Simulation summary

hydroxylated monoclinic HfO2(-111), with 2.3 terminal OH, 2.3 bridging OH and 2.3 H2O per nm², Hf atom (in C12H33HfN4; bonded to 4 N, and to 2 O of the surface) of reacted Hf(NEtMe)4 (turned into C12H33HfN4 (with H from the slab, on Hf and O)), coverage 0.76 per nm²
functional: HSE06 ΔSCF on r2SCAN+rVV10 geometries
remark: its lab check passed, but had no case like this; its calibration, in a metal, may not carry over; other products may be lower; less sure for a transition metal in a compound
Hf 4f7/2 BE (vs. E_vac of the adsorbate-free surface, one-point calibration to experiment): 20.77 eV

Si_C near the SiO2/4H-SiC polar-face interfaces (model 3), 4H-SiC(000-1) C face against SiO2, interface 2, 0.5 Å into the 4H-SiC, 4 Si nearest neighbours
functional: DFT-HSE06
remark: one site in one model
net spin moment, q = +2: 0.00 μB
d(Si–O), shortest bond of the Si atom, q = +2: 1.982 angstrom
q_IAO(Si), charge state +2: 0.24 e

4H-silicon carbide, magnesium–vacancy defect pair (Mg_Si–V_Si), Si(k) and Si(k) sites, total magnetization 1 μ_B (q = +1) and 0 μ_B (q = 0)
functional: HISS
remark: the spin is unsure; may be a broken-symmetry spin state; the same atoms are lower as another defect; this method missed its lab check
(+/0) donor level above the valence band: 0.56 eV
(+/0) donor level below the conduction band: 3.12 eV

dissociation of adsorbed CH3CH2I into adsorbed CH2CH2I and H on F-precovered Rh(111) (9.9 F atoms per nm²), lateral cell area: 1.01 nm²
functional: rev-vdW-DF2
remark: not checked against measurements
ΔE_rxn (species adsorbed separately): 0.52 eV